tetragonal H₄Rb₂Zn in I4/mmm by PET-MAD-S 1.6 (machine-learned potential) => lowest zone-center optical phonon frequency (negative if imaginary) -344.2 1/cm